DFT results

Formula, Space group, Case, Functional, Remark, Result
reaction AlH2(Cp)* → AlH2* + (Cp)* on Al/Cu-terminated η2-CuAl(001) (axes b < c < a), -, -, RPBE//rev-vdW-DF2, the saddle has no imaginary mode on a rigid slab, activation energy from the adsorbed reactant 0.64 eV; ETS relative to the gas-phase reactant -0.66 eV
W (tungsten), Pm-3n, "Br at a vacancy trap site, lowest-energy W site, thermal-equilibrium vacancies, p(Br2) = 1 bar, no compound formed", RPBE on rescaled r2SCAN geometries, not checked against measurements, log10 of the equilibrium concentration of dissolved Br in atoms per host atom at 100 °C -74.4; log10 of the equilibrium concentration of dissolved Br in atoms per host atom at 400 °C -43.1; log10 of the equilibrium concentration of dissolved Br in atoms per host atom at 800 °C -28.5
perovskite BaZrO3 with 2 Na for Ba and 1 O vacancy in 8 formula units, -, "lowest arrangement found, stress-free, space group Pmm2", r2SCAN+rVV10, not checked against measurements, O character of the VBM 0.99; Zr-projected weight of the conduction band edge 0.52; O-projected weight of the conduction band edge 0.33; Ba-projected weight of the conduction band edge 0.14
Ni(CH2CHCH2)Cp adsorbed on Ni/Si-terminated NiSi(010) (axes b < a < c), -, -, detailed balance with unit sticking on rev-vdW-DF2, this method missed its lab check on binding energies, base-10 logarithm of the desorption rate constant in s⁻¹ at 200 °C -9.0; base-10 logarithm of the desorption rate constant in s⁻¹ at 300 °C -4.1; base-10 logarithm of the desorption rate constant in s⁻¹ at 400 °C -0.7
CH3CCH adsorbed on Al-terminated D023-ZrAl3(110), -, -, optB88-vdW//rev-vdW-DF2, the same calculation in rev-vdW-DF2 missed its lab check, adsorption energy E_ads (negative = bound) -2.33 eV; formation energy relative to CH4(g) and H2(g) 2.44 eV
Ni5Al3, Cmmm, "O at a vacancy of Ni near Ni on Al's site, replacing one 2b Al atom, with the a axis shorter than b", DFT-r2SCAN, not checked against measurements; probably only metastable against splitting into two defects; it's magnetic in only some functionals, "formation energy relative to that of off-center O on Al's site, at the 2b Al site -0.55 eV"
Al2O3 on 4H-SiC(0001), -, O atom (bonded to 1 Si at 1.72 Å and 2 Al at 1.87 to 1.96 Å; 2.3 Å from the defect's centre; 0.9 Å into the amorphous Al2O3 from the interface at the Si face (0001) of 4H-SiC) at an O vacancy (charge 0; 2.9 Å into the amorphous Al2O3 from the interface at the Si face (0001) of 4H-SiC) in a stack, DFT-HSE06, one small model of the interface, net charge on O from ground-state IAO population analysis -0.84 e
"Ca-Ta co-doped Pbcn HfO2 (3.12 cat.% Ca, 6.25 cat.% Ta)", -, "relaxed lattice parameters and positions (zero stress), one Hf29Ta2CaO64 SQS, no configurational averaging", r2SCAN+rVV10, -, mean atomic charge of Ta from Bader analysis 3.05 e; mean atomic charge of Hf from Bader analysis 2.74 e; mean atomic charge of Ca from Bader analysis 1.59 e; mean atomic charge of O from Bader analysis -1.36 e
TaSi2 (tantalum disilicide), P6222, "Rh diffusion via vacancies, Ta sublattice, paired with V_Ta, rich limits at the elemental references or the onset of spontaneous vacancy formation, other compounds not considered", RPBE on r2SCAN geometries, the same calculation in r2SCAN missed its lab check; an upper bound; a lower path may be missing; diffusion in real samples may be far faster, Q with thermal equilibrium vacancies (Ta-rich limit) 7.97 eV; Q with thermal equilibrium vacancies (Si-rich limit) 6.63 eV
•Ga≡As3 defect near the HfO2/GaAs(110) interface, -, "1.0 Å into the GaAs from interface 1, the upper (110) face of GaAs against HfO2, total charge +1, reaction: Ga-H + H on an anion → bare Ga + H2", HISS, one path at one site in one model; the reactants have a lower arrangement; not checked against measurements, "initial state energy (EIS) with respect to the isolated neutral DB, gaseous H2 and a hole at the GaAs valence band edge -1.37 eV"
Nb4N3, I4/mmm, "dissolved In, rich limits set by the pure elements or spontaneous vacancies, ignoring other compounds", DFT-r2SCAN, this method missed its lab check; this route is in doubt, "activation energy for Nb-vacancy-mediated diffusion at equilibrium under Nb-rich conditions, referenced to the most stable site 4.92 eV; activation energy for Nb-vacancy-mediated diffusion at equilibrium under N-rich conditions, referenced to the most stable site 3.29 eV"
Q³ α-cristobalite SiO2(101) surface (4.9 SiOH nm⁻²), -, "band of the Si-O stretch of OH bonded to Si (mixed with the motion of the slab's own bonds; 3 modes per cell) at the reacting site after the step O-H* + HfBr4 → O-HfBr3* + HBr, 1.6 nm² surface cell", rev-vdW-DF2, the product may have lower forms, ⟨d⟩ of the stretching bonds 1.635 Å
amorphous MgSiO3 network, -, "reaction Mg-O + H2 → Mg-H + H-O of one molecule with one Mg-O bond, one typical site: 2.21 Å bond, attacked Mg with 5 O neighbors, leaving O with 2 Si and 1 Mg neighbors, angles to the bond 90° and 120°", r2SCAN+rVV10, a learned potential made the glass; other bonds change too, ΔE_ZPE (free gas + empty glass → pre-reactive complex) 0.08 eV; ZPE correction to the reaction energy (from the gas-phase molecule and pristine glass) 0.19 eV
4H-silicon carbide, P63mc, "complex of a Sc substitutional on Si and a C self-interstitial, k configuration on the Si sublattice, M(q = +1) = 0 μ_B, M(q = 0) = 1 μ_B", r2SCAN + one-dimensional multiphonon theory with HSE06 coupling, "from an extrapolated curve; other routes probably dominate; such values missed their lab check badly, and real capture can be far faster", direct MPE electron capture cross section at 300 K (initial charge +1) 1.5e-16 cm²
α-quartz germania, -, interstitial Fe atom, DD-RSH-CAM, a lower state may be missing; this method missed its lab check, lowest stable net charge -2 e
amorphous Al2O3/monolayer WSe2 stack, -, Al atom (bonded to 6 O at 1.81 to 2.08 Å; 2.0 Å from the defect's centre; 3.4 Å into the amorphous Al2O3 from the interface) at an O dangling bond (backed by one Al) (charge -1; 1.7 Å into the amorphous Al2O3 from the interface) in a stack, HSE06 ΔSCF on HSE06+D3(BJ) geometries, atoms' shifts narrowly missed their lab check; one small model of the interface; includes a wider rearrangement of the stack; a bond of the stack has broken; the defect has rebonded away from its first site; the frozen core made Al's shifts 12% off in test molecules, change in the same atom's Al 2p binding energy on introducing the defect -0.20 eV
(001) slab in vacuum with 6 cation layers cleaved from bulk θ-Al2O3 (space group C2/m), -, "indices based on a 11.8 × 2.9 × 5.6 Å unit cell, 2×1 supercell, coverage of 2 NH3 per 34 Å² on each side", r2SCAN on r2SCAN+rVV10 geometries, not checked against measurements, ΔE_ads per NH3 vs. the bare slab (exothermic if negative) -1.657 eV
Ge (germanium), -, "Bi–vacancy pair, at the measured lattice, charge 0, spin 1/2, about Cs symmetry, nucleus: Ge with 4 Ge at 2.45 to 2.46 Å, 4.18 Å from the atom with the most spin, mean of 2 alike", DD-PBE0 on HSE06 geometries, probably depends on the cell's size; sensitive to the k-mesh, Voronoi spin population of the atom 0.027 electrons
Al2O3 on (0001)-oriented GaN, -, Ga atom (bonded to 4 N at 1.90 to 1.96 Å; 4.0 Å from the defect's centre; 3.5 Å into the GaN from the interface at the Ga face (0001) of GaN) at interstitial H (charge -1; 0.1 Å into the amorphous Al2O3 from the interface at the Ga face (0001) of GaN) in a stack, DFT-HSE06, one small model of the interface; the glass has partly ordered, net charge on Ga from ground-state IAO population analysis 0.85 e
amorphous Ga2O3, -, "Ga atom (bonded to 5 O; to 6 O without the defect; 2.10 Å from the defect) at an O vacancy (charge +2; the missing O was bonded to 4 Ga; nearest metals Ga at 2.1 Å, Ga at 2.2 Å, Ga at 2.3 Å, Ga at 2.5 Å and Ga at 3.4 Å)", LAK on r2SCAN geometries, such values missed their lab check; a learned potential made the glass, ⁷¹Ga quadrupole coupling C_Q (eQV_zz/h) 18.0 MHz
Hf substituting for In near the a-HfO2/a-In3GaZn2O8 interface, -, "4.6 Å into the amorphous In3GaZn2O8 from interface 1, at a site bonded to 6 O, Fermi level at the VBM of amorphous In3GaZn2O8, against hcp Hf and tetragonal In", DFT-HSE06, one site in one model; a hybrid's energy for a metal is a doubtful reference; not checked against measurements, defect formation energy E_f for q = +1 -8.06 eV
GaN (gallium nitride), -, "complex of a Be substitutional on Ga and a Ga vacancy, charge -1, spin 3/2, about C1 symmetry, nucleus: Ga with 4 N at 1.92 to 1.95 Å, 5.23 Å from the atom with the most spin", DFT-HSE06, the isotropic part lacks core polarization, principal value of A(⁶⁹Ga) closest to zero -33.1 MHz; gallium-69 hyperfine parameter along the principal axis of second-strongest coupling -33.7 MHz; ⁶⁹Ga A-tensor eigenvalue of largest magnitude -34.2 MHz
the reaction Ti(C6H6)2* → Ti(cyclo[CCHCHCHCHCH])(C6H6)* + H* on Si-terminated C54-TiSi2(111) precovered with 5.5 I per nm², -, 1.82 nm² cell, RPBE//rev-vdW-DF2, "the barrier may be too low, as DFT didn't follow the whole path; any barrier to entering the layer is left out", ETS relative to the gas-phase reactant 1.94 eV
"vacancy-compensated La-doped ZrO2 in the antipolar Pbca structure, 12.5% La on cation sites, 3.12% V_O on O sites", -, "epitaxially strained to the (001) plane of the polar phase at 0% biaxial strain, in its own lowest-energy orientation, single Zr28La4O62 SQS", r2SCAN+rVV10, -, mean atomic charge of La from Bader analysis 2.15 e; mean atomic charge of Zr from Bader analysis 2.68 e; mean atomic charge of O from Bader analysis -1.35 e
α-calcium fluoride, -, "complex of an Y substitutional on Ca and an interstitial H atom, charge 0, atom: Ca with 8 F at 2.34 to 2.40 Å, 2.7 Å from the defect", PBEsol ΔSCF on r2SCAN geometries, "such values missed their lab check, which had only other elements", Ca 2p BE shift vs. pristine crystal -0.18 eV
In-Ga-O in the amorphous phase (In:Ga at. ratio 2:1), -, "O atom (bonded to 2 In and 2 Ga; 3.01 Å from the defect) at interstitial H (charge -1; as a hydroxyl; nearest metals Ga at 2.4 Å, In at 2.5 Å, In at 2.7 Å, In at 2.7 Å and In at 2.8 Å)", HSE06 on r2SCAN geometries, "such values missed their lab check; a learned potential made the glass; metals trap two of the electrons, and in HSE06 such forms are almost never as stable as charge +1", ¹⁷O quadrupole coupling C_Q (eQV_zz/h) 2.50 MHz
Al7BN8, Cm, "W substitutional on B, atomically ordered alloy", DFT-HSE06, -, "dNN(W–N) at q = +3 1.86 Å; distance of the W atom from the lattice site, charge +3 0.13 Å; dNN(W–N) at q = +2 1.89 Å; distance of the W atom from the lattice site, charge +2 0.22 Å; dNN(W–N) at q = +1 1.99 Å; distance of the W atom from the lattice site, charge +1 0.31 Å"
interstitial C in the Si4O5N2/Si(001) interface region, -, "0.7 Å into the Si from interface 2, bonded to 1 H + 3 Si at charge +2, bonded to 3 Si at charge -2", TASK, one site in one model; includes a wider rearrangement of the stack; its rebonding leaves an atom further out short of a bond; not converged with the cell's size; the same calculation in HSE06 missed its lab check, effective U for charge state -1 0.11 eV
formation of Al(OH)2(NH2)(H2O) and AlCl3(H2O) from HCl and Al(OH)2(NHAlCl2(H2O))(H2O) in aqueous solution, -, "undissociated solutes at 1 mol L⁻¹ in pure water, no explicit solvent molecules", PBE0-D3(BJ)/SMD//B3LYP-D4, checked against only a few measurements, ΔrG(25 °C) -50.6 kJ/mol
Zr diffusion along the (11-22)[1-100] symmetric tilt grain boundary in hcp Ru, -, -, DFT-r2SCAN, this method missed its lab check, Zr–V pair migration energy along [1-100] (Ru sites) 2.77 eV; Zr–V pair migration energy along [11-2-3] (Ru sites) 2.25 eV
ferroelectric orthorhombic hafnia, -, "complex of a F substitutional on O and a N substitutional on O, charge +1, spin 1/2, on the O site with 3 Hf at a mean 2.10 Å and the O site with 3 Hf at a mean 2.10 Å, about C1 symmetry, nucleus: N with 3 Hf at 2.10 to 2.20 Å, part of the defect and with the most spin", PBEsol on HSE06 geometries, the electron may be partly the host's own, isotropic hyperfine parameter A_iso of ¹⁴N 15.7 MHz; ¹⁴N anisotropic hyperfine constant b (A∥ = a + 2b) 33.5 MHz; ¹⁴N quadrupole coupling constant e²qQ/h 5.48 MHz; Voronoi spin population of the atom 0.760 electrons
wurtzite AlN, P63mc, "Ir on Al's site, charge 0, spin 1, about C3v symmetry, nucleus: Ir with 4 N at 2.06 to 2.07 Å, part of the defect and with the most spin", DD-PBE0 on HSE06 geometries, "transition-metal guests' couplings missed their lab check; the orbital term is left out, and may be large; the isotropic part lacks core polarization", anisotropic ¹⁹³Ir hyperfine constant b (A∥ = a + 2b) -21.2 MHz